According to PET-MAD-S 1.6 (machine-learned potential), orthorhombic MoV2O8 in Cmm2 (+1.5% uniaxial strain along [100]) has an energy difference ΔE with respect to the unstrained lattice of 1.674 meV per atom and a uniaxial stress (+ tensile, − compressive) of 2.743 GPa.